Formula	System	Theory	Remark	net Ir growth per cycle at 100 °C [atoms/nm²]	net Ir growth per cycle at 200 °C [atoms/nm²]	net Ir growth per cycle at 300 °C [atoms/nm²]	net Ir growth per cycle at 400 °C [atoms/nm²]
thermal ALD Ir on Ir(100) (precursor: IrCp(CO)2, reactant: O2)	doses: 10 Pa for 2 s then 100 Pa for 10 s, with 5 s purges	a mean-field microkinetic model on RPBE//rev-vdW-DF2 (worse than guessing on published processes)	this model missed its lab check; the precursor already loosens a ligand as it lands; the model has no sink for the precursor's carbon, so any that stays limits growth; etching; that may be false, as this functional puts deposition too far uphill; etching may be this functional's error	-20000	-1.2e+07	-8.8e+06	-6.5e+06